According to r2SCAN+rVV10, the reaction O-Sn(NMe2)3* + H2 → O-SnH(NMe2)2* + HNMe2 (co-reactant's ligand exchange; following O-H* + Sn(NMe2)4 → O-Sn(NMe2)3* + HNMe2; the grafted Sn is bonded to one O of the surface) on SiO2(101) (α-cristobalite, 4.9 single silanols/nm²) (slab area 1.63 nm² per cell) has a length of the new tin–hydrogen bond in the reaction product of 1.71 Å.